Computed values

Crystal	Case	Functional	Remark	Result
OH-terminated amorphous SiO<sub>2</sub> (4.1 OH nm⁻²)	reaction OH* + toluidine → C7H8N* + H2O (toluidine = p-toluidine), 1.45 nm² surface unit cell	optB88-vdW//r2SCAN+rVV10	r2SCAN+rVV10 missed its lab check on barriers; one patch of a glass that a learned potential made; the slab has a lower form	E<sub>a</sub> from the adsorbed state 1.77 eV; transition-state level, with the zero of energy at the separated reactants 0.40 eV
β-Si<sub>3</sub>N<sub>4</sub>(0001) with 6.0 × 10¹⁴ NH<sub>2</sub>/cm² and 6.0 × 10¹⁴ NH/cm²	etch step (*N)2SiF2 + MeOH(g) → (*N)SiF2(OCH3) + *NH (MeOH breaking the Si-N back bond; once the site has reacted with 1 HF; the site also has a dative bond to *NH2), 1.50 nm² supercell	rev-vdW-DF2//r2SCAN+rVV10	r2SCAN+rVV10 missed its lab check on barriers	energy barrier from the adsorbed reactants to the transition state 1.88 eV; transition-state energy minus the sum of the isolated reactant energies 1.31 eV
Si(110) surface with all other surface sites capped by H	reaction SiH3CH3(g) → SiH2CH3* + H* (dissociative adsorption) at two top atoms that surface each other across a trough (bare Si and bare Si), surface cell area 1.25 nm²	HSE06-D3(BJ)//r2SCAN+rVV10	r2SCAN+rVV10 missed its lab check on barriers	activation barrier from the adsorbed state 0.06 eV; ΔE‡ measured from the infinitely separated reactants -0.34 eV; reverse barrier 2.23 eV; energetic span δE, max(E<sub>j</sub> − E<sub>i</sub>) with state j after state i 0.06 eV
Si(110) surface with all other surface sites capped by H	reaction GeCl2(g) → GeCl2* (addition to dangling bonds; the Ge atom bridges the two sites) at two bonded surface atoms (bare Ge and bare Ge), surface cell area 1.25 nm²	HSE06-D3(BJ)//r2SCAN+rVV10 with a ωB97M-V cluster correction	r2SCAN+rVV10 missed its lab check on barriers; a barrierless path may exist	activation barrier from the adsorbed state 0.22 eV; ΔE‡ measured from the infinitely separated reactants -0.58 eV; reverse barrier 0.27 eV
OH-terminated amorphous Al<sub>2</sub>O<sub>3</sub> (7.2 OH nm⁻²)	reaction OH* + PhCOOH → C7H5O2* + H2O (PhCOOH = benzoic acid), 1.11 nm² surface unit cell	HSE06-D3(BJ)//r2SCAN+rVV10	r2SCAN+rVV10 missed its lab check on barriers; a lower path may exist; an unconfirmed saddle; includes a surface proton's move; one patch of a glass that a learned potential made; the slab has a lower form	E<sub>a</sub> from the adsorbed state 0.44 eV
OH-terminated amorphous HfO<sub>2</sub> (6.7 OH nm⁻²)	reaction O-[C5H13O2Si]* + Hf(OtBu)4 → O-Hf(OtBu)3* + [C5H13O2Si]OtBu* (Hf(OtBu)4 = tetrakis(tert-butoxo)hafnium) at a full inhibitor layer of trimethoxy(propyl)silane (bound by Si(nPr)(OMe)3 + H* → SiC5H13O2* + CH4O; 2.5 per nm²), 1.19 nm² surface unit cell	ωB97M-V//r2SCAN+rVV10	not checked against measurements; a higher saddle may lie on the way; an unconfirmed saddle; crowded by its periodic images; one patch of a glass that a learned potential made	E<sub>a</sub> from the adsorbed state 2.77 eV
clean AlN(000-1)-2×2 with Al adatoms	reaction SiH4(g) → SiH3* + H* (dissociative adsorption; SiH3 goes to the Al adatom and H to the N rest atom) at an adatom and the nearest rest atom (bare Al and bare N), 1.00 nm² cell	ωB97M-V//r2SCAN+rVV10	r2SCAN+rVV10 missed its lab check on barriers; a lower path may exist	activation barrier from the adsorbed state 0.33 eV; ΔE‡ measured from the infinitely separated reactants -0.35 eV; reverse barrier 2.31 eV